Computed values

## MgCo6As3P in P-6m2
r2SCAN results
plasma frequency ωp: 1.54 eV
Fermi velocity vF (rms): 1.98 ×10⁵ m/s
ρ0λ product: 44.5 ×10⁻¹⁶ Ω m²
ωp,min: 0.91 eV
maximum plasma frequency: 2.33 eV
resistivity × MFP along the best axis: 20.9 ×10⁻¹⁶ Ω m²